Computed values

compound & space group & method & result \\
\hline
Hf$_7$Ni$_3$ & P6$_3$mc & r2SCAN meta-GGA & electrons per atom (filled shells, Hf 5d) 3.1; band centre from the Fermi level (filled shells, Hf 5d) -1.93 eV; electrons per atom (filled shells, Ni 3d) 8.7; band centre from the Fermi level (filled shells, Ni 3d) -2.74 eV \\
Na$_2$ReBr$_6$ & R-3 & r2SCAN+rVV10 & electrons per atom (filled shells, Re 5d) 5.1; band centre from the valence band top (filled shells, Re 5d) -2.78 eV; electrons per atom (filled shells, Br 4p) 5.4; band centre from the valence band top (filled shells, Br 4p) -2.23 eV \\
arupite (Ni$_3$(PO$_4$)$_2$·8H$_2$O) & - & r2SCAN+U+rVV10 & electrons per atom (filled shells, O 2p) 5.1; band centre from the valence band top (filled shells, O 2p) -3.87 eV \\
La$_3$Ag$_2$In & P4/mmm & r2SCAN meta-GGA & electrons per atom (filled shells, La 5d) 2.2; band centre from the Fermi level (filled shells, La 5d) -1.76 eV; electrons per atom (filled shells, La 4f) 0.1; band centre from the Fermi level (filled shells, La 4f) -1.32 eV; electrons per atom (filled shells, Ag 4d) 9.7; band centre from the Fermi level (filled shells, Ag 4d) -5.10 eV \\
Cu$_5$Ge & C2/m & r2SCAN meta-GGA & electrons per atom (filled shells, Cu 3d) 9.8; band centre from the Fermi level (filled shells, Cu 3d) -3.29 eV; electrons per atom (filled shells, Ge 4s) 1.6; band centre from the Fermi level (filled shells, Ge 4s) -9.28 eV; electrons per atom (filled shells, Ge 4p) 3.5; band centre from the Fermi level (filled shells, Ge 4p) -4.43 eV \\
Rb$_3$Ca$_2$NpS$_6$ & C2/m & r2SCAN+rVV10 & electrons per atom (filled shells, Rb 4p) 6.0; band centre from the valence band top (filled shells, Rb 4p) -10.46 eV; electrons per atom (filled shells, Np 6d) 2.6; electrons per atom (filled shells, Np 5f) 3.9; band centre from the valence band top (filled shells, Np 5f) -0.98 eV; electrons per atom (filled shells, S 3p) 5.0 \\
LaNiPdGa & R3m & r2SCAN meta-GGA & electrons per atom (filled shells, La 5d) 2.1; band centre from the Fermi level (filled shells, La 5d) -2.45 eV; electrons per atom (filled shells, La 4f) 0.2; band centre from the Fermi level (filled shells, La 4f) -1.93 eV; electrons per atom (filled shells, Ni 3d) 8.9; band centre from the Fermi level (filled shells, Ni 3d) -1.77 eV \\
Ca8In3 & P-1 & r2SCAN meta-GGA & electrons per atom (filled shells, In 5s) 1.6; band centre from the Fermi level (filled shells, In 5s) -5.36 eV; electrons per atom (filled shells, In 5p) 4.0; band centre from the Fermi level (filled shells, In 5p) -1.25 eV \\